According to r2SCAN ΔSCF on r2SCAN+rVV10 geometries, a surface Pt atom (bonded to 9 Pt, and to Hf of the adsorbate; level with the adsorbate-free surface's top heavy atom; one of 3 alike) beside the adsorbed product of the step HfCl4 → HfCl3* + Cl* on clean (111) surface of platinum (surface concentration Γ = 0.94 nm⁻²) (remark: its lab check passed, but had no case like this; the program warned about the relaxation's electronic state; the product may have lower forms) has a core-level Pt 4f7/2 binding energy (from the Fermi level, calibrated to one measured line) of 71.06 eV, a core-level Pt 4f7/2 binding-energy shift (relative to the substrate's own line) of -0.01 eV, an initial-state part of the Pt 4f7/2 shift (relative to the substrate's own line) of -0.31 eV and a final-state (screening) part of the Pt 4f7/2 shift (relative to the substrate's own line) of 0.30 eV.